Computed values

formula	system	functional	remark	quadrupole coupling C_Q of ¹⁷O [MHz]	field-gradient asymmetry η
InGaZnO4 with an amorphous structure	O atom (bonded to 2 Ga and 2 Zn; to 1 Ga and 2 Zn without the defect; 3.00 Å from the defect) at interstitial H (charge -1; as a hydroxyl; nearest metals Zn at 2.3 Å, Ga at 2.5 Å, Zn at 2.8 Å, Ga at 2.9 Å and Ga at 3.2 Å)	r²SCAN	such values missed their lab check; a learned potential made the glass; it may ionize in a larger cell; metals trap two of the electrons, and in HSE06 such forms are almost never as stable as charge +1; includes a lasting rearrangement of the glass	-2.08	0.80